First-principles data

At the rev-vdW-DF2//r2SCAN+rVV10 level, the reaction H* + H* → H2(g) (recombinative desorption) at the two atoms of one dimer (Si-H and Si-H) on Si(001)-2x1:H containing one Sb atom in the subsurface position right below the reaction site (in-plane supercell area 2.36 nm²) (remark: not checked against measurements) shows an energy change of reaction, final state = separated products of 1.10 eV, a ΔE(ads. products), pre-desorption reaction energy of 1.07 eV and an E_des (product) of 0.03 eV.
According to rev-vdW-DF2, the reaction MoO2Cl2* → MoOCl2* + O* on Si-terminated tetragonal MoSi2(112) precovered with 12.1 O per nm² (1.24 nm² cell) (remark: this method puts whole depositions too far uphill; the surface itself rearranges; an adsorbed state may be short-lived; it may split as it lands; the layer rearranges into a higher form than its reference, and a lower one may exist; the layer has a lower arrangement that the search missed; may include a further rebuilding of the surface) has a ΔE_rxn (species adsorbed separately) of 1.00 eV.
According to optB88-vdW//rev-vdW-DF2, Ta(C₂H₅)F₄(a) → Ta(C₂H₄)F₄(a) + H(a) on the Al-terminated (110) face of Al₃Ta (remark: this method puts whole depositions too far uphill) has a ΔE_rxn (species adsorbed separately) of 0.32 eV.
According to r2SCAN+rVV10, the reaction C2H2(g) → C2H2* (addition to dangling bonds; one C atom bonds to each site) at an atom of a step's edge and the lower terrace's nearest (bare C and bare Si) on H-covered 4H-SiC(0001) with bilayer steps, apart from the reacting sites (in-plane supercell area 2.62 nm²) (remark: not checked against measurements) has a reaction energy relative to the separated reactants of -4.86 eV.
At the ωB97M-V//r2SCAN+rVV10 level, the reaction O-H* + Hf(NMe2)4 → O-Hf(NMe2)3* + HNMe2 (Hf(NMe2)4 = tetrakis(dimethylamido)hafnium) at a full inhibitor layer of butanal (bound by butanal + H* → C4H9O*; 3.0 per nm²), less one molecule per cell, on hydroxylated monoclinic ZrO₂ (1̄11) surface with a bridging OH density of 4.5 nm⁻² (in-plane cell area 1.33 nm²) (remark: not checked against measurements) shows a reaction energy to the adsorbed products, relative to the separated reactants of -2.44 eV.
According to r2SCAN+rVV10//rev-vdW-DF2, the reaction CO2* → CO* + O* on Mo(110) precovered with 10.7 O per nm² (1.12 nm² cell) (remark: not checked against measurements; the layer has a lower arrangement that the search missed) has a ΔE_rxn (species adsorbed separately) of -1.88 eV.
At the r2SCAN+rVV10//rev-vdW-DF2 level, (CH₃)₂NNH₂(a) → CH₃N(CH₃)NH(a) + H(a) on TiN(100)-N/Ti (remark: not checked against measurements) shows a ΔE_rxn (species adsorbed separately) of 0.08 eV.
According to r2SCAN+rVV10, the reaction HfCl4 → HfCl3* + Cl* at a full inhibitor layer of acetylacetone (enol) (bound by Hacac → C5H7O2* + ½ H2; 2.7 per nm²), less one molecule per cell, on bare cobalt(0001) (in-plane cell area 1.47 nm²) (remark: not checked against measurements) has a reaction energy to the adsorbed products, relative to the separated reactants of -1.88 eV.
According to HSE06-D3(BJ)//r2SCAN+rVV10, the reaction In(CH3)3(g) → In(CH3)2* + CH3* (dissociative adsorption; In(CH3)2 goes to the P atom and CH3 to the Ga atom) at the two atoms of one dimer (bare Ga and bare P) on clean GaP(001) with the (2×4) mixed-dimer reconstruction (in-plane supercell area 2.36 nm²) (remark: not checked against measurements) has a reaction energy relative to the separated reactants of -1.74 eV.
According to RPBE//rev-vdW-DF2, the dissociation of adsorbed acac into adsorbed CH₃C(O)CC(CH₃)O and H on Ir(111) (acac: acetylacetonate) (remark: not checked against measurements) has a ΔE_rxn (species adsorbed separately) of -0.46 eV.
At the rev-vdW-DF2//r2SCAN+rVV10 level, the reaction MoO2Cl2 → MoO2Cl* + Cl* at a full inhibitor layer of acetic acid (bound by AcOH → C2H3O2* + ½ H2; 7.4 per nm²), less one molecule per cell, on bare W(110) (1.48 nm² cell) (remark: not checked against measurements; a product has no bond to the surface, and might desorb; the inhibitors move aside, over an unknown barrier) shows a reaction energy to the adsorbed products, relative to the separated reactants of 0.49 eV.
At the rev-vdW-DF2 level, the reaction SiF* → F* + Si* on Si/Ti-terminated C54-TiSi2(131) (axes a < b < c) (remark: not checked against measurements) shows a ΔE_rxn (species adsorbed separately) of -0.88 eV.